{"formula": "Cl3NNd2", "sg": "Pbcn, orthorhombic", "case": "(110) surface, outermost layer half a layer of Cl, subsurface Cl, from the bulk band edges", "xc": "HSE06", "remark": "4f levels left out", "conduction band minimum below the vacuum level [eV]": 2.3}
{"formula": "AuBaSe2TeY", "sg": "Cmcm, orthorhombic", "case": "(010) surface, outermost layer Ba, subsurface 2 Se, from the bulk band edges", "xc": "r2SCAN+rVV10", "conduction band minimum below the vacuum level [eV]": 1.4}
{"formula": "Ag2O4SiZn", "sg": "Pc, monoclinic", "case": "(010) surface, outermost layer O, subsurface AgZnO, from the bulk band edges", "xc": "r2SCAN", "conduction band minimum below the vacuum level [eV]": 5.0}
{"formula": "MnF3", "sg": "C2/c", "case": "(100) surface, ending in half a plane of F over F and Mn, from the bulk band edges", "xc": "r2SCAN+U", "conduction band minimum below the vacuum level [eV]": 7.3}
{"formula": "CoBr2", "sg": "P-3m1", "case": "(0001) surface, ending in Br over Co, from the bulk band edges", "xc": "HSE06", "conduction band minimum below the vacuum level [eV]": 3.9}
{"formula": "GaLa3OS5", "sg": "Pnma, orthorhombic", "case": "(100) surface, outermost layer S, subsurface Ga, from the bulk band edges", "xc": "HSE06", "conduction band minimum below the vacuum level [eV]": 4.5}
{"formula": "Ge4Te3Se", "sg": "P2/c", "case": "(10-1) surface, ending in Ge4Te3Se over Ge4Te3Se, from the bulk band edges", "xc": "HSE06", "conduction band minimum below the vacuum level [eV]": 3.6}
{"formula": "Ba3SiS5", "sg": "Pnma", "case": "(010) surface, ending in Ba over S, from the bulk band edges", "xc": "HSE06", "conduction band minimum below the vacuum level [eV]": 0.0}
{"formula": "Cs6K3AlSb4", "sg": "P63/mmc", "case": "(10-11) surface, ending in half a plane of K over half a plane of Sb, half a plane of K and Cs, from the bulk band edges", "xc": "HSE06", "conduction band minimum below the vacuum level [eV]": 1.2}
{"formula": "Sr2YTaO6", "sg": "I4/m", "case": "(001) surface, ending in O over 2 Sr, from the bulk band edges", "xc": "r2SCAN", "conduction band minimum below the vacuum level [eV]": 0.2}
{"formula": "scheelite-type lithium scandium tetrafluoride", "case": "(112) surface, outermost layer F, subsurface F and F, from the bulk band edges", "xc": "r2SCAN", "conduction band minimum below the vacuum level [eV]": 2.6}
{"formula": "spinel cadmium indium sulfide", "case": "(310) surface, outermost layer half a layer of InS2, subsurface S, from the bulk band edges", "xc": "HSE06", "conduction band minimum below the vacuum level [eV]": 4.8}